Calculated properties

r2SCAN run on Sr3Pd8In in R3m finished: reflectance at a wavelength of 450 nm = 51 %, reflectance at a wavelength of 550 nm = 56 %, reflectance at a wavelength of 633 nm = 60 %, reflectance at a wavelength of 650 nm = 61 %
r2SCAN run on Np2Sb in P63/mmc finished: reflectance at a wavelength of 450 nm = 50 %, reflectance at a wavelength of 550 nm = 53 %, reflectance at a wavelength of 633 nm = 53 %, reflectance at a wavelength of 650 nm = 53 %
r2SCAN+rVV10 run on NpPo in R-3m finished: reflectance at a wavelength of 450 nm = 24 %, reflectance at a wavelength of 550 nm = 30 %, reflectance at a wavelength of 633 nm = 34 %, reflectance at a wavelength of 650 nm = 34 %
r2SCAN+rVV10 run on KTcP in P4/nmm finished: reflectance at a wavelength of 450 nm = 25 %, reflectance at a wavelength of 550 nm = 24 %, reflectance at a wavelength of 633 nm = 27 %, reflectance at a wavelength of 650 nm = 28 %
r2SCAN run on CaAg2ZnGa in Imm2 finished: reflectance at a wavelength of 450 nm = 68 %, reflectance at a wavelength of 550 nm = 80 %, reflectance at a wavelength of 633 nm = 75 %, reflectance at a wavelength of 650 nm = 74 %
r2SCAN run on Ag6InGa in P4/mmm finished: reflectance at a wavelength of 450 nm = 68 %, reflectance at a wavelength of 550 nm = 88 %, reflectance at a wavelength of 633 nm = 88 %, reflectance at a wavelength of 650 nm = 88 %
r2SCAN run on HfRh2 in Pnma finished: reflectance at a wavelength of 450 nm = 47 %, reflectance at a wavelength of 550 nm = 52 %, reflectance at a wavelength of 633 nm = 55 %, reflectance at a wavelength of 650 nm = 54 %
r2SCAN run on SrRu2Ge3 in Cmcm finished: reflectance at a wavelength of 450 nm = 41 %, reflectance at a wavelength of 550 nm = 45 %, reflectance at a wavelength of 633 nm = 50 %, reflectance at a wavelength of 650 nm = 51 %
r2SCAN run on Ca2In6Sn in P-3m1 finished: reflectance at a wavelength of 450 nm = 70 %, reflectance at a wavelength of 550 nm = 67 %, reflectance at a wavelength of 633 nm = 70 %, reflectance at a wavelength of 650 nm = 71 %
r2SCAN run on Ni2GaAl in P4/mmm finished: reflectance at a wavelength of 450 nm = 47 %, reflectance at a wavelength of 550 nm = 36 %, reflectance at a wavelength of 633 nm = 34 %, reflectance at a wavelength of 650 nm = 34 %
r2SCAN run on MgAg3Al3 in R-3 finished: reflectance at a wavelength of 450 nm = 63 %, reflectance at a wavelength of 550 nm = 50 %, reflectance at a wavelength of 633 nm = 45 %, reflectance at a wavelength of 650 nm = 45 %
r2SCAN+rVV10 run on SrCuBi in P63/mmc finished: reflectance at a wavelength of 450 nm = 50 %, reflectance at a wavelength of 550 nm = 56 %, reflectance at a wavelength of 633 nm = 55 %, reflectance at a wavelength of 650 nm = 53 %
r2SCAN run on Pd3PtB2 in Pm finished: reflectance at a wavelength of 450 nm = 44 %, reflectance at a wavelength of 550 nm = 43 %, reflectance at a wavelength of 633 nm = 47 %, reflectance at a wavelength of 650 nm = 47 %
r2SCAN run on CaMnCoSi2 in I-4m2 finished: reflectance at a wavelength of 450 nm = 43 %, reflectance at a wavelength of 550 nm = 50 %, reflectance at a wavelength of 633 nm = 47 %, reflectance at a wavelength of 650 nm = 46 %
r2SCAN run on YSc2SnC in P4/mmm finished: reflectance at a wavelength of 450 nm = 41 %, reflectance at a wavelength of 550 nm = 44 %, reflectance at a wavelength of 633 nm = 46 %, reflectance at a wavelength of 650 nm = 46 %
r2SCAN+rVV10 run on Ba3LaS4 in Cmmm finished: reflectance at a wavelength of 450 nm = 13 %, reflectance at a wavelength of 550 nm = 8 %, reflectance at a wavelength of 633 nm = 5 %, reflectance at a wavelength of 650 nm = 5 %
r2SCAN+rVV10 run on La8As4P3S in R-3m finished: reflectance at a wavelength of 450 nm = 30 %, reflectance at a wavelength of 550 nm = 30 %, reflectance at a wavelength of 633 nm = 33 %, reflectance at a wavelength of 650 nm = 33 %
r2SCAN+rVV10 run on Y5As4Te in Immm finished: reflectance at a wavelength of 450 nm = 36 %, reflectance at a wavelength of 550 nm = 35 %, reflectance at a wavelength of 633 nm = 32 %, reflectance at a wavelength of 650 nm = 32 %
r2SCAN+rVV10 run on Cs5Pb2S4 in C2/m finished: reflectance at a wavelength of 450 nm = 18 %, reflectance at a wavelength of 550 nm = 18 %, reflectance at a wavelength of 633 nm = 19 %, reflectance at a wavelength of 650 nm = 19 %
r2SCAN run on La3Sc in I4/mmm finished: reflectance at a wavelength of 450 nm = 69 %, reflectance at a wavelength of 550 nm = 71 %, reflectance at a wavelength of 633 nm = 71 %, reflectance at a wavelength of 650 nm = 71 %
r2SCAN run on Zr2Cd in I4/mmm finished: reflectance at a wavelength of 450 nm = 59 %, reflectance at a wavelength of 550 nm = 54 %, reflectance at a wavelength of 633 nm = 57 %, reflectance at a wavelength of 650 nm = 58 %
r2SCAN run on Ti2NbNi in P4/mmm finished: reflectance at a wavelength of 450 nm = 52 %, reflectance at a wavelength of 550 nm = 56 %, reflectance at a wavelength of 633 nm = 63 %, reflectance at a wavelength of 650 nm = 64 %
r2SCAN run on Pd15Sn4Bi in P4/mmm finished: reflectance at a wavelength of 450 nm = 64 %, reflectance at a wavelength of 550 nm = 67 %, reflectance at a wavelength of 633 nm = 67 %, reflectance at a wavelength of 650 nm = 67 %
r2SCAN run on Rh3BiTe in Pmc21 finished: reflectance at a wavelength of 450 nm = 52 %, reflectance at a wavelength of 550 nm = 57 %, reflectance at a wavelength of 633 nm = 58 %, reflectance at a wavelength of 650 nm = 58 %